First-principles data

With Hartree-Fock, we obtain for Sc$_{3}$SbSe$_{2}$Te$_{4}$ (space group Pm, no. 6) (remark: doubtful) an extinction coefficient at 589 nm of 0.000.
Calculations on WGe2 (space group Pnma) with r2SCAN meta-GGA (remark: doubtful: two programs disagree under PBEsol) yield an extinction coefficient at 589 nm of 1.181.
With DFT (PBEsol), we obtain for YFeGa (space group P4/nmm) (remark: doubtful: two programs disagree under PBEsol) an extinction coefficient at 589 nm of 2.756.
With DFT (PBEsol), we obtain for Ca$_{4}$Al$_{2}$Ge$_{2}$AsP (space group Pm, no. 6) (remark: doubtful) an extinction coefficient at 589 nm of 1.513.
With r2SCAN meta-GGA, we obtain for Hf3NbC2Si2 (space group P3m1) (remark: doubtful: two programs disagree under PBEsol) an extinction coefficient at 589 nm of 2.588.
Calculations on W$_{3}$MoO$_{12}$ (space group I4mm, no. 107) with PBE0 (remark: doubtful) yield an extinction coefficient at 589 nm of 0.000.
Calculations on naquite (FeSi) with HSE06 hybrid DFT (remark: doubtful: two programs disagree under PBEsol) yield an extinction coefficient at 589 nm of 0.352.
With r2SCAN+D4, we obtain for Li4CdN2 (space group C2/m) (+2.4% biaxial strain in the (0001) plane) (remark: doubtful) an extinction coefficient at 589 nm of 0.214.
Calculations on CsBrI$_{6}$ (space group R$\bar{3}$m, no. 166) with r2SCAN meta-GGA (remark: doubtful) yield an extinction coefficient at 589 nm of 0.594.
With DFT (PBEsol), we obtain for Sr$_{2}$Ca$_{2}$AsBiO (space group I4mm, no. 107) ((110) in-plane biaxial strain of +3%, no out-of-plane cell relaxation) (remark: doubtful) an extinction coefficient at 589 nm of 0.924.
With DFT (PBEsol), we obtain for In$_{4}$Ga$_{3}$AlSb$_{8}$ (space group P$\bar{4}$m2, no. 115) (remark: doubtful) an extinction coefficient at 589 nm of 1.747 and an index of refraction at 193 nm of 0.828.
Calculations on SrBi$_{2}$TiO$_{6}$ (space group R3, no. 146) with DD-r2SCANH yield an extinction coefficient at 589 nm of 0.000.
With HSE06 hybrid DFT, we obtain for GeAsS3 (space group C2/m) (remark: doubtful) an extinction coefficient at 589 nm of 0.000.
With DFT (PBEsol), we obtain for Mo$_{2}$FeB$_{2}$ (space group P4/mbm, no. 127) (remark: doubtful: two programs disagree under PBEsol) an extinction coefficient at 589 nm of 3.599 and an extinction coefficient at 193 nm of 2.763.
Calculations on orthorhombic GeS (space group Pnma) with HLE16 (remark: doubtful) yield an extinction coefficient at 589 nm of 0.021.
Calculations on Ag2Bi2ZrO4Se2 (space group I4/mmm) (+1.5% biaxial strain in the (001) plane, other dimensions held) with DFT (PBEsol) (remark: doubtful) yield an extinction coefficient at 589 nm of 0.923.
Calculations on In2SnF6 (space group C2/m) with DFT (PBEsol) (remark: doubtful) yield an extinction coefficient at 589 nm of 0.050.
With GW (G0W0 from r2SCAN), we obtain for CuCd$_{2}$GaTe$_{4}$ (space group Pmn2$_{1}$, no. 31) (remark: doubtful) an extinction coefficient at 589 nm of 0.306.
With r2SCAN+D3(BJ), we obtain for TiSe$_{5}$ (space group Cmcm, no. 63) (under biaxial strain of -1.2% in the (010) plane) (remark: doubtful) an extinction coefficient at 589 nm of 2.702.
With DFT (PBEsol), we obtain for NbCo$_{3}$Al$_{2}$ (space group P4/mmm, no. 123) (remark: doubtful) an extinction coefficient at 589 nm of 3.494.
Calculations on InGa$_{3}$PSb$_{3}$ (space group Amm2, no. 38) (under biaxial strain of +1.5% in the (100) plane) with PBE0 (remark: doubtful) yield an extinction coefficient at 589 nm of 0.334.
With DFT (PBEsol), we obtain for ZnMoF$_{6}$ (space group R$\bar{3}$, no. 148) (remark: doubtful) an extinction coefficient at 589 nm of 0.001 and an extinction coefficient at 193 nm of 0.594.
Calculations on InAl$_{2}$N$_{2}$As (space group P3m1, no. 156) (at the lattice parameters of GaAl$_{2}$N$_{2}$As) with r2SCAN meta-GGA yield an extinction coefficient at 589 nm of 2.136, an index of refraction at 193 nm of 1.704 and an extinction coefficient at 193 nm of 1.582.
Calculations on PtRu$_{8}$ (space group I4/mmm, no. 139) with DFT (PBEsol) (remark: doubtful: two programs disagree under PBEsol) yield an extinction coefficient at 589 nm of 6.108 and an extinction coefficient at 193 nm of 2.370.
With r2SCAN meta-GGA, we obtain for BeHg$_{3}$Se$_{2}$Te$_{2}$ (space group Pmm2, no. 25) (remark: doubtful: two programs disagree under PBEsol) an extinction coefficient at 589 nm of 0.889.
With revPBE0, we obtain for As$_{4}$Se$_{2}$S$_{3}$ (space group C2/c, no. 15) (remark: doubtful) an extinction coefficient at 589 nm of 0.000.
With DFT (PBEsol), we obtain for hexagonal MoSi$_{2}$ (remark: doubtful: two programs disagree under PBEsol) an extinction coefficient at 589 nm of 2.916.
Calculations on Au$_{2}$CdGeS$_{4}$ (space group Pmn2$_{1}$, no. 31) (at the lattice parameters of Ag$_{2}$CdGeS$_{4}$) with r2SCAN meta-GGA (remark: doubtful) yield an extinction coefficient at 589 nm of 0.294.
With r2SCAN meta-GGA, we obtain for In$_{4}$AlP$_{4}$Sb (space group Imm2, no. 44) (under biaxial strain of -3% in the (001) plane) (remark: doubtful) an extinction coefficient at 589 nm of 0.258.
With DFT (PBEsol), we obtain for WMo$_{2}$Si$_{2}$C$_{5}$ (space group P3m1, no. 156) (remark: doubtful: two programs disagree under PBEsol) an extinction coefficient at 589 nm of 1.876.
Calculations on WMo$_{4}$Si$_{3}$ (space group I4/mcm, no. 140) (sheared by +2.25% between the [100] and [001] axes) with DFT (PBEsol) (remark: doubtful: two programs disagree under PBEsol) yield an extinction coefficient at 589 nm of 2.691.
Calculations on HgSe (space group P6$_{3}$/mmc, no. 194) with DFT (PBEsol) (remark: doubtful) yield an extinction coefficient at 589 nm of 1.134.